DFT results

At the r²SCAN level, orthorhombic Sc7 Sn3 [Immm, No. 71] shows a bulk elastic modulus of 73 GPa.
According to r²SCAN, tetragonal B2 Fe1 Ru5 Sc2 [P4/mbm, No. 127] has a bulk elastic modulus of 226 GPa.
At the r²SCAN level, tetragonal Cu1 In2 Pt9 [P4/mmm, No. 123] shows a bulk elastic modulus of 227 GPa.
At the r²SCAN level, tetragonal Au1 In4 Zr5 [P4/mmm, No. 123] shows a bulk elastic modulus of 106 GPa.
At the r2SCAN+rVV10 level, monoclinic In2 Na2 S3 Se1 [C2, No. 5] shows a bulk elastic modulus of 28 GPa.
At the r²SCAN level, tetragonal Cu1 Fe3 Hf4 [P4/mmm, No. 123] shows a bulk elastic modulus of 143 GPa.
According to r²SCAN, rhombohedral Ag1 O6 Pt1 Sr3 [R-3c, No. 167] has a bulk elastic modulus of 111 GPa.
At the r²SCAN level, monoclinic Al1 Y2 Zn3 [Cm, No. 8] shows a bulk elastic modulus of 74 GPa.
According to r2SCAN+rVV10, monoclinic C15H9ClO [P21, No. 4] has a bulk elastic modulus of 13 GPa.
At the r2SCAN+rVV10 level, C10H10Cl4MnN2 [C2/c] shows a bulk elastic modulus of 28 GPa.
According to r2SCAN+U, rhombohedral Cl18 K2 Mn1 Nb6 [R-3, No. 148] has a bulk elastic modulus of 29 GPa.
According to r²SCAN, MgAs2Se4 [C2/m] has a bulk elastic modulus of 30 GPa.